DFT results

Sr2SnO4 (Cmce)
functional: DFT (r2SCAN)
density: 5.71 g/cm³
energy above competing phases: -10 meV/atom
cohesive energy: 5.24 eV/atom